Compound  Space group  Theory  Result
monoclinic SnAs4S7  P21/m  r2SCAN+rVV10  distance to the next valence band 0.69 eV
trigonal LaMgPt2Si2  P-3m1  r2SCAN  reflectance (450 nm) 42 %; reflectance (550 nm) 42 %; reflectance (633 nm) 45 %; reflectance (650 nm) 48 %